Computed values

With DFT-HSE06, we obtain for the (10-10) surface of ScTi2Zn6 (P6/mmm) (12.7 Å film) a computed band gap of 0.00 eV.